Calculated properties

compound	space group	system	theory	remark	result
elemental silicon-I	-	Se-F pair (Se_Si–F_i), charge +1, C1 symmetry, local vibrational mode: the only one, mainly a stretch of Si-F	DFT-r2SCAN	-	share of the mode's kinetic energy (on the defect's F) 0.63; share of the mode's kinetic energy (on a Si 1.62 Å from the defect's F) 0.37; angle of the motion from a ⟨111⟩ direction (for the defect's F) 8 degrees
non-crystalline In–Ga–Zn oxide with [In]:[Ga]:[Zn] = 5:1:6	-	O atom (bonded to 2 In and 2 Zn; to 2 In and 1 Zn without the defect; 3.29 Å from the defect) at an O vacancy holding one H (charge -1; as H on metal; the missing O was bonded to 3 In; nearest metals In at 1.9 Å, In at 2.2 Å, In at 2.4 Å, In at 2.5 Å and Ga at 3.6 Å)	DFT-r2SCAN	such values missed their lab check; a learned potential made the glass; it may ionize in a larger cell; metals trap two of the electrons, and in HSE06 such forms are almost never as stable as charge +1; includes a lasting rearrangement of the glass	quadrupole coupling C_Q of ¹⁷O 3.97 MHz; field-gradient asymmetry η 0.16
one added water molecule (whole or as two hydroxyls) in amorphous In-Ga-Zn oxide (In:Ga:Zn = 3:2:1)	-	at a site beside a void where it rests at charge 0 as two hydroxyls, with O bonded to Ga at 1.85 Å, In at 2.07 Å, and O bonded to Ga at 1.98 Å, In at 2.22 Å, In at 2.53 Å, Fermi level at the conduction band minimum, against water vapour	HISS	a learned potential made the glass; not checked against measurements, and a related check on crystals missed; without dispersion; one site in one model	formation energy (charge 0) -0.60 eV
r-TiO2 (rutile phase)	-	film orientation: (001), biaxial strain: -3%, space group: P42/mnm, axes: ideal rutile cell with a ≤ b	DFT (LDA)	the same calculation in PBEsol on the r2SCAN+rVV10 structure missed its lab check	optical permittivity along a 7.72; optical permittivity along b 7.72; optical permittivity along c 8.67
amorphous SiO2 with an OH coverage of 4.1 nm⁻²	-	etch step (*O)3Si(OH) + H2O(g) + H2O(g) → (*O)2Si(OH)2 + *OH + H2O(g) (H2O breaking the Si-O back bond, with a second H2O as the proton's relay), reactant-state bonds at one Si centre: r(Si–O) = 1.59/1.61/1.64/1.65 Å, cell area = 1.45 nm²	r²SCAN+rVV10	one patch of a glass that a learned potential made; one site of one small amorphous model; the surface is metastable, as it has a lower form	length of the new Si-O bond in the product 1.63 Å; length of the new O-H bond in the product 0.97 Å
hexagonal indium mononitride (InN)	P63mc, #186	C_In at the (10-10) IDB* inversion domain boundary, defect charge of +1	DFT-r2SCAN	not checked against measurements	segregation energy (on the site nearest the fault plane, negative if bound) -0.229 eV
clean (110) surface of tungsten	-	reacted hexafluorobutadiene (split into 3 × F (on W) and C4F3 (on W)), 0.88 nm⁻² coverage	r²SCAN on r²SCAN+rVV10 geometries	other products may be lower	work function with the adsorbate 5.49 eV
gas-phase reaction Cu(NH2) → Cu + NH2	-	-	a collision-limit estimate on r²SCAN-D4//PBE0-D3(BJ)	not checked against measurements	log10 of an upper bound on the high-pressure rate constant in s⁻¹ (200 °C) -12.7; log10 of an upper bound on the high-pressure rate constant in s⁻¹ (300 °C) -7.8; log10 of an upper bound on the high-pressure rate constant in s⁻¹ (400 °C) -4.3
zincblende boron monophosphide	F-43m, #216	As at the B position (As_B), uncharged	HSE06 (partly with r²SCAN force constants) + T-matrix	not checked against measurements; rough, as its electronic state depends on the k-points; the force constants are rough	resonant phonon-scattering frequency 3.5 THz
β-gallium sesquioxide	C2/m, #12	Au interstitial (Au_i)	DFT-r2SCAN	-	distance from the Au atom to its nearest neighbour, O (charge +3) 1.96 Å; distance from the Au atom to its nearest neighbour, O (charge +1) 1.98 Å
wurtzite ZnO	P63mc	Ti on Zn's site, charge +2, no free-carrier scattering, averaged over directions	HSE06 (partly with r²SCAN force constants) + T-matrix and Boltzmann transport	the same calculation in r2SCAN missed its lab check on dopants that give free carriers; the defect's scattering is probably a little low	lattice thermal conductivity at 300 K (1e17 defects/cm³) 54.1 W/(m K); lattice thermal conductivity at 300 K (1e18 defects/cm³) 53.9 W/(m K); lattice thermal conductivity at 300 K (1e19 defects/cm³) 52.2 W/(m K); lattice thermal conductivity at 300 K (1e20 defects/cm³) 41.4 W/(m K); lattice thermal conductivity at 300 K (1e21 defects/cm³) 20.5 W/(m K)
borophosphosilicate glass with three B and two P to 14 Si (modelled as Si28B6P4O75)	-	reaction B-O + HCl → B-Cl + H-O of one molecule with one B-O bond, at one 1.35 Å bond picked as typical, with the attacked B bonded to 3 O, and the leaving O to 1 B and 1 Si at an angle of 142° to the bond	PBE0-D3(BJ) on r²SCAN+rVV10 geometries	the glass is a bond-switching model	calculated gap of the cell at Γ (before the molecule comes) 7.81 eV; calculated gap of the cell at Γ (with the molecule beside it, before it reacts) 7.74 eV; calculated gap of the cell at Γ (in the product) 7.67 eV
cubic ruthenium monoaluminide (RuAl)	Pm-3m, #221	(2 -1 1) face, unreconstructed, vicinal to Al-ended (100), lowest-energy edge termination in PBEsol at midway chemical potentials, whose least coordinated atom is Al with 6 neighbours, stoichiometric	r²SCAN+rVV10 on rescaled PBEsol geometries	not checked against measurements	surface energy (chemical potentials midway between the pure elements' limits) 2.36 J/m²
the aqueous cleavage of the Si-O bond of Si(OSiH3)3-OSiH3 (a cluster model of SiO2) by acid hydrolysis with H3O⁺	-	3 further explicit waters, etchant at 1 mol/L, a second alternative to the lowest path found, associative path	ωB97M-V/C-PCM//B3LYP-D4	this method missed its lab check; probably too high, as the hydronium must stay beside the bond	Gibbs energy barrier at 25 °C (largest rise from the reactants or any minimum reached first) 102.4 kJ/mol
tetragonal LuPd2Si2	I4/mmm, #139	r²SCAN geometry	PBEsol + Boltzmann transport with a constant relaxation time	the same calculation in r2SCAN missed its lab check on Hall coefficients for a constant mean free path	ordinary weak-field Hall coefficient at 295 K (negative if electron-like) (field along a) 0.985 ×10⁻¹⁰ m³/C; ordinary weak-field Hall coefficient at 295 K (negative if electron-like) (field along c) -0.803 ×10⁻¹⁰ m³/C; ordinary weak-field Hall coefficient at 295 K (negative if electron-like) (averaged over directions) 0.389 ×10⁻¹⁰ m³/C
TiCl4 adsorbate on a clean Cu2O(111) substrate	-	non-dissociative adsorption, θ = 0.81 nm⁻²	rev-vdW-DF2//r²SCAN+rVV10	not checked against measurements; distant slab atoms move, so it may depend on the cell's size; the surface is metastable, as it has a lower form	adsorption energy (negative if bound) -2.71 eV
isolated neutral H–Cs atom pair	-	energies in the center-of-mass system, collision at zero impact parameter, lowest state found	scalar-relativistic PBE0	not checked against measurements	distance of closest approach (at 1 eV) 1.587 Å; distance of closest approach (at 3 eV) 1.421 Å; distance of closest approach (at 10 eV) 1.138 Å; distance of closest approach (at 30 eV) 0.855 Å; distance of closest approach (at 100 eV) 0.580 Å; distance of closest approach (at 300 eV) 0.3729 Å
gaseous RuBr	-	-	PBE0-D3(BJ)	spin-orbit coupling is treated only roughly	dipole moment 4.81 D; HOMO energy -6.01 eV; calculated HOMO-LUMO gap 3.14 eV; zero-point energy 1.5 kJ/mol; standard entropy at 298 K 262 J/(mol K); harmonic wavenumber of the strongest infrared band 258 cm-1
gas-phase ligand-exchange reaction MoCl5 + Si2H6 → MoHCl4 + SiH3SiH2Cl	-	-	PW6B95-D3(BJ)//ωB97X-D3(BJ)	not checked against measurements	activation enthalpy at 298 K (from separated reactants, doublet path) 38.9 kJ/mol
a-InGaZnO4 (cooling rate 270 K/ps)	-	Zn atom (with a share of the trapped electrons; neighbours O at 1.98, 2.05 and 2.23 Å; nearest metal In at 2.66 Å; 1.99 Å from the defect) at an O vacancy holding one H (charge -1; as H on metal; the missing O was bonded to 2 In, 1 Ga and 1 Zn; nearest metals In at 1.9 Å, Ga at 1.9 Å, Zn at 2.0 Å, In at 2.7 Å and Ga at 3.6 Å)	DFT-r2SCAN	a learned potential made the glass; it may ionize in a larger cell; metals trap two of the electrons, and in HSE06 such forms are almost never as stable as charge +1	gain of s electrons in the atom's sphere (relative to the same atom without the defect) 0.08
wurtzite AlN	-	Al-site Bi, chemical potentials referenced to the elemental phases	r²SCAN with HSE06 band edges	not checked against measurements	formation energy with Fermi level in mid gap 7.73 eV; most stable charge with Fermi level in mid gap 0.00 e
amorphous Al2O3 with 7.2 OH/nm²	-	reaction O-H* + Mo(NMe2)4 → O-Mo(NMe2)3* + HNMe2 (Mo(NMe2)4 = tetrakis(dimethylamido)molybdenum) at a full inhibitor layer of (dimethylamino)trimethylsilane (bound by SiMe3(NMe2) + H* → SiC3H9* + C2H7N; 2.7 per nm²), less one molecule per cell,, supercell area of 1.11 nm²	optB88-vdW//r²SCAN+rVV10	not checked against measurements; one patch of a glass that a learned potential made; the slab has a lower form	reaction energy (from the separated reactants to the adsorbed products) -0.98 eV; reaction energy (from the separated reactants to the separated products) -0.72 eV
one adsorbed Cu atom at an A-type step (square microfacet) of Cu(111) with an alternating Cu–Al step edge	-	-	transition-state theory on r²SCAN+rVV10	this method missed its lab check on barriers; the added element's arrangement is assumed; only a scale, as the barrier is under 3 kT	rate per path of hopping on the terrace (25 °C) 1.8e+11 s⁻¹; rate per path of hopping on the terrace (100 °C) 3e+11 s⁻¹; rate per path of hopping on the terrace (250 °C) 5.1e+11 s⁻¹; rate per path of hopping on the terrace (400 °C) 6.9e+11 s⁻¹
gaseous RuCl(CO)3	-	name: tricarbonylchlororuthenium	CCSD(T)//ωB97X-D3(BJ)	not checked against measurements	vertical ionization energy 9.16 eV; adiabatic ionization energy 8.01 eV; vertical electron affinity 2.65 eV; adiabatic electron affinity 2.93 eV; anion vertical detachment energy 3.74 eV
gaseous MoCl2Br3⁻	-	triplet, anion of: tribromodichloromolybdenum	PBE0-D3(BJ)//ωB97X-D3(BJ)	the singlet is spin-contaminated, so the true gap is probably about twice this	electronic energy of the singlet relative to the triplet 0.35 eV
decomposition of adsorbed SiBrI3 to adsorbed SiI3 and adsorbed Br on silicon-terminated TiSi(210) (indexed with b < c < a)	-	-	harmonic transition-state theory on rev-vdW-DF2	this method missed its lab check on barriers; an adsorbate has partly split; it probably has a faster way to split; no saddle was found on the path	log10 of the forward rate constant in s⁻¹ (200 °C) 11.0; log10 of the forward rate constant in s⁻¹ (300 °C) 11.4; log10 of the forward rate constant in s⁻¹ (400 °C) 11.7; log10 of the backward rate constant in s⁻¹ (300 °C, per site at unit coverages) 5.3
AlBrI3(a) → AlBrI2(a) + I(a) on the Al-terminated (110) face of Al3Ta	-	-	r²SCAN+rVV10//rev-vdW-DF2	the same calculation in rev-vdW-DF2 missed its lab check; a bond is so stretched that an adsorbate may be little more than its pieces; an earlier saddle may be higher	activation barrier from the adsorbed reactant 0.07 eV
amorphous HfO2 with 6.7 OH/nm²	-	tricarbonyl(trimethylenemethane)ruthenium adsorbed on a full inhibitor layer of trimethoxy(propyl)silane (bound by Si(nPr)(OMe)3 + H* → SiC5H13O2* + CH4O; 2.5 per nm²), less one molecule per cell,, supercell area of 1.19 nm²	transition-state theory on ωB97M-V//r²SCAN+rVV10	not checked against measurements; one patch of a glass that a learned potential made; with estimated vibrations	Arrhenius activation energy of molecular desorption (250 °C) 0.62 eV; log10 of the rate constant of molecular desorption in s⁻¹ (150 °C) 10.2; log10 of the rate constant of molecular desorption in s⁻¹ (250 °C) 11.6; log10 of the rate constant of molecular desorption in s⁻¹ (350 °C) 12.5
reaction RhCp(CO)2* → Rh(cyclo[CCHCHCHCH])(CO)2* + H* on Rh(111) precovered with 5.7 CO per nm²	-	A = 1.57 nm²	RPBE//rev-vdW-DF2	this method puts whole depositions too far uphill	reaction energy (each species adsorbed separately) 0.27 eV
reaction Mo(N(CH3)2)* + O* → Mo(CH3NCH2)* + OH* on Mo(110)	-	-	RPBE//rev-vdW-DF2	-	activation barrier from the separately adsorbed reactants 1.71 eV
one excess H2O in molecular or dissociated (2 OH) form in a-InGaZnO (In/Ga/Zn = 2/1/1)	-	-	HISS	a learned potential made the glass; not checked against measurements, and a related check on crystals missed	standard deviation over sites beside voids of the energy as two hydroxyls less that as the whole molecule 0.29 eV
InGaZnO4 (R3m) with Nb on 6.25% of the Ga sites (7.7×10²⁰ cm⁻³)	-	crystal with Ga and Zn in separate layers, periodic array of neutral dopants, at the undoped r2SCAN lattice, site symmetry m, no spin-orbit coupling	TASK on r²SCAN geometries	not checked against measurements; another form is close in energy, and other methods may prefer it	Fermi level above the conduction band edge (undoped host with as many electrons in rigid bands) 0.918 eV; density of states at the Fermi level (undoped host with as many electrons in rigid bands) 1.5e+21 per eV per cm³